DFT results

Formula & System & Method & Remark & Result \\
\hline
buckled-dimer Si$_{0.5}$Ge$_{0.5}$(100)p(2×2) surface without adsorbates & C atom (in C2H5Zn; bonded to 3 H and C) of reacted ZnEt2 (split into C2H5Zn (on Ge) and C2H5 (on Si)), adsorbed at an areal density of 0.82/nm² & PBEsol ΔSCF on r2SCAN+rVV10 geometries & its lab check passed, but had no case like this; one random arrangement of the alloy; other products may be lower & C 1s core-level binding energy (CLBE, from the surface's pre-adsorption vacuum level, aligned to one measured peak) 289.40 eV \\
fluorinated monoclinic HfO2(001), with 7.6 bridging F per nm² & C atom (bonded to H and 2 C; one of 3 alike) of intact adsorbed pyridine, coverage 0.95 per nm² & r2SCAN ΔSCF on r2SCAN+rVV10 geometries & its lab check passed, but had no case like this; one of several forms of this termination; the surface is metastable, as it has a lower form & C 1s core-level binding energy (CLBE, from the surface's pre-adsorption vacuum level, aligned to one measured peak) 291.17 eV \\
α-cristobalite SiO2(101) with 4.9 single silanols per nm² & C atom (in C9H24N3O3Zr; bonded to 2 H, N and C; one of 2 alike) of the adsorbed product of the step O-Zr(NEtMe)3* + O3 → O-Zr(NEtMe)2(NMeCHMe-OOOH)* (earlier: Zr(NEtMe)4 binds at O-H and loses NEtMe as HNEtMe), coverage 0.61 per nm² & PBEsol ΔSCF on r2SCAN+rVV10 geometries & its lab check passed, but had no case like this; the product may have lower forms & C 1s core-level binding energy (CLBE, from the surface's pre-adsorption vacuum level, aligned to one measured peak) 290.72 eV \\
amorphous Al$_2$O$_3$ with 7.2 OH groups/nm² & C atom (bonded to 3 H and C; one of 9 alike) of intact adsorbed Ta(NtBu)(NEt2)3, adsorbed at an areal density of 0.45/nm² & HSE06 ΔSCF on r2SCAN+rVV10 geometries & its lab check passed, but had no case like this; one small patch, and a learned potential made the glass; the surface is metastable, as it has a lower form; at best metastable, as a reacted form is lower & C 1s core-level binding energy (CLBE, from the surface's pre-adsorption vacuum level, aligned to one measured peak) 289.48 eV \\
a-Si$_3$N$_4$ with 4.3 NH$_2$ sites and 4.3 NH sites per nm² of surface & C atom (in a molecule with no bond to the surface; bonded to N and 2 C) of intact adsorbed aniline, adsorbed at an areal density of 0.86/nm² & PBEsol ΔSCF on r2SCAN+rVV10 geometries & its lab check passed, but had no case like this; one small patch, and a learned potential made the glass; the surface is metastable, as it has a lower form & C 1s core-level binding energy (CLBE, from the surface's pre-adsorption vacuum level, aligned to one measured peak) 289.91 eV \\
clean anatase TiO$_2$(101) & C atom (bonded to H and 2 C, and to Ti of the surface) of intact adsorbed pyrrole, adsorbed at an areal density of 0.86/nm² & r2SCAN ΔSCF on r2SCAN+rVV10 geometries & - & C 1s core-level binding energy (CLBE, from the surface's pre-adsorption vacuum level, aligned to one measured peak) 289.53 eV \\
clean (100) surface of copper & C atom (bonded to 2 H and C, and to Cu of the surface; one of 2 alike) of intact adsorbed C2H4, adsorbed at an areal density of 0.99/nm² & r2SCAN ΔSCF on r2SCAN+rVV10 geometries & - & C 1s core-level binding energy relative to E$_F$ (calibrated against one experimental peak) 284.08 eV \\
hydroxylated (-111) face of monoclinic-phase ZrO$_2$ bearing 4.5 bridging OH groups per square nanometer & C atom (bonded to 2 H, O and C; one of 3 alike) of intact adsorbed (3-aminopropyl)triethoxysilane, adsorbed at an areal density of 0.75/nm² & r2SCAN ΔSCF on r2SCAN+rVV10 geometries & its lab check passed, but had no case like this; a bond of the surface opens & C 1s core-level binding energy (CLBE, from the surface's pre-adsorption vacuum level, aligned to one measured peak) 291.67 eV \\
clean (110) surface of tungsten & C atom (in C4H10AlO; bonded to 3 H and C; one of 2 alike) of the adsorbed product of the step AlMe2(OiPr) → AlMe(OiPr)* + Me*, adsorbed at an areal density of 0.88/nm² & r2SCAN ΔSCF on r2SCAN+rVV10 geometries & its lab check passed, but had no case like this; the product may have lower forms & C 1s core-level binding energy relative to E$_F$ (calibrated against one experimental peak) 284.96 eV \\
Ru(0001), with a full layer of H in fcc hollows & C atom (in a molecule with no bond to the surface; bonded to 3 H and C; one of 3 alike) of intact adsorbed AlEt3, coverage 0.99 per nm² & PBEsol ΔSCF on r2SCAN+rVV10 geometries & its lab check passed, but had no case like this & C 1s core-level binding energy relative to E$_F$ (calibrated against one experimental peak) 283.77 eV \\
bixbyite-phase In$_2$O$_3$ (111) surface after fluorination (3.4 × 10¹⁴ bridging F atoms/cm²) & C atom (in C5H7O2; bonded to O and 2 C; one of 2 alike) of reacted acetylacetone (enol) (split into C5H7O2 (on In) and H (on O)), adsorbed at an areal density of 0.56/nm² & PBEsol ΔSCF on r2SCAN+rVV10 geometries & its lab check passed, but had no case like this; other products may be lower & C 1s core-level binding energy (CLBE, from the surface's pre-adsorption vacuum level, aligned to one measured peak) 292.24 eV \\